First-principles data

Q: What does r2SCAN give for GaSbO4 (Cmmm) (at 600 K)?
A: The median mean free path Λ of thermal energy carriers is 23 nm, the median group velocity v_g of the heat carriers is 4.0 km/s and the median relaxation time τ of the heat carriers is 5.3 ps.

Task: estimate the r2SCAN result for Dy3LaS6 (P21/m, #11) (at 300 K).
Answer: median mean free path Λ of thermal energy carriers 39 nm, median group velocity v_g of the heat carriers 2.2 km/s and median relaxation time τ of the heat carriers 19 ps

Q: What does r2SCAN give for CaPtF6 (P-31c) (at 300 K)?
A: The median mean free path Λ of thermal energy carriers is 7.8 nm, the median group velocity v_g of the heat carriers is 1.9 km/s and the median relaxation time τ of the heat carriers is 4.1 ps.

Q: What does r2SCAN give for IrF3 (R-3c, #167) (at 300 K)?
A: The median mean free path Λ of thermal energy carriers is 62 nm, the median group velocity v_g of the heat carriers is 3.1 km/s and the median relaxation time τ of the heat carriers is 19 ps.